Computed values

| Formula | Space group | System | Method | Remark | Result |
|---|---|---|---|---|---|
| cobalt disilicide (CoSi2) | Fm-3m | interstitial rhodium (Rh_i) diffusion | optB86b-vdW on r2SCAN geometries | not checked against measurements | Em (3D) 2.47 eV; transition-state solution energy of Rh, highest saddle, vs. elemental bulk Rh 1.89 eV |
| cubic boron monoarsenide | - | migration of the Zr_B–V_B pair, path: the lowest for long-range travel, charge -2 | PBEsol | not checked against measurements | migration barrier 2.38 eV |
| wurtzite zinc(II) oxide | - | interstitial sulfur (S_i) diffusion, path: the lowest for long-range travel within one plane, charge +2 | r2SCAN | not checked against measurements | migration barrier 0.86 eV |
| molybdenum hemicarbide (Mo2C) | Pbcn | vacancy-assisted yttrium migration, on the Mo site, paired with a V_Mo, axes a < c < b | PBEsol on r2SCAN geometries | not checked against measurements; activation energies built on it missed their lab check | diffusion barrier along [001] 3.62 eV; upper bound on the migration barrier for three-dimensional diffusion 3.74 eV; maximum saddle-point energy of the dopant-moving jumps, with the lowest dopant–vacancy pair as zero 3.01 eV |
| TaN | P-62m | Fe migration by the vacancy mechanism, on Ta's site, paired with a vacancy of Ta | PBEsol on r2SCAN geometries | not checked against measurements; activation energies built on it missed their lab check | diffusion barrier along [001] 3.64 eV; upper limit of the migration energy within the (001) plane 4.50 eV; upper bound on the migration barrier for three-dimensional diffusion 4.50 eV; maximum saddle-point energy of the dopant-moving jumps, with the lowest dopant–vacancy pair as zero 2.63 eV |
| bcc wolfram | - | migration of the Ni_W–V_W pair, path: the lowest for long-range travel | r2SCAN | - | migration barrier 1.77 eV |
| diffusion of the pair of substitutional As and a vacancy on Si sites along the Σ3 (112)[1-10] symmetric tilt grain boundary in diamond-cubic Si | - | Q = 0 | DD-PBE0 | not checked against measurements | diffusion barrier along [1-10] 1.90 eV; diffusion barrier along [11-1] 2.13 eV; lowest-direction migration energy relative to bulk 0.79 eV; migration barrier in the easiest direction minus the bulk's, plus the segregation energy 0.04 eV |
| titanium monosilicide (TiSi) | Pnma | interstitial zinc (Zn_i) diffusion, b < c < a | RPBE on r2SCAN geometries | not checked against measurements | diffusion barrier along [010] 1.91 eV; Em (3D) 2.29 eV; transition-state solution energy of Zn, highest saddle, vs. elemental bulk Zn 5.63 eV |
| Ti2AlC | P63/mmc | Bi migration by the vacancy mechanism, on Al's site, paired with a vacancy of Al | optB86b-vdW on r2SCAN geometries | not checked against measurements; activation energies built on it missed their lab check | activation energy for migration within the (001) plane 0.82 eV; maximum saddle-point energy of the dopant-moving jumps, with the lowest dopant–vacancy pair as zero 0.75 eV |
| hafnium monocarbide (HfC) | Fm-3m | vacancy-assisted molybdenum migration, substituting for Hf, as a complex with a vacant Hf site | PBEsol on r2SCAN geometries | not checked against measurements; a lower path may be missing; activation energies built on it missed their lab check | Em (3D) 5.84 eV; maximum saddle-point energy of the dopant-moving jumps, with the lowest dopant–vacancy pair as zero 5.84 eV |
| zirconium mononitride (ZrN) | Fm-3m | vacancy-assisted gallium migration, substituting for N, as a complex with a vacant N site | r2SCAN | not checked against measurements; activation energies built on it missed their lab check | Em (3D) 3.32 eV; maximum saddle-point energy of the dopant-moving jumps, with the lowest dopant–vacancy pair as zero 3.19 eV |
| diffusion of the pair of substitutional Cl and a vacancy on Sc sites in bulk L12 Al3Sc | - | - | PBEsol | not checked against measurements; a path might leave an antisite behind | migration energy 2.56 eV |